According to r2SCAN meta-GGA, an O atom (bonded to 1 Ga and 2 Zn; 3.22 Å from the defect) at an O vacancy holding two H (charge 0; as two H on metals; the missing O was bonded to 2 In, 1 Ga and 1 Zn; nearest metals Ga at 2.1 Å, In at 2.2 Å, Zn at 2.3 Å, In at 2.5 Å and Zn at 3.2 Å) in amorphous InGaZnO4 (remark: such values missed their lab check; a learned potential made the glass) has a NQCC C_Q for ¹⁷O of 4.93 MHz and an EFG tensor asymmetry of 0.75.